Calculated properties

reaction Rh(acac)(cod)* → Rh(acac)* + cod* on Rh(111) precovered with 5.7 NH per nm², 1.57 nm² cell, acac: acetylacetonate, cod: 1,5-cyclooctadiene
functional: RPBE//rev-vdW-DF2
remark: any barrier to entering the layer is left out; only an estimate, as no saddle converged
transition-state energy relative to the gas-phase reactant: 2.91 eV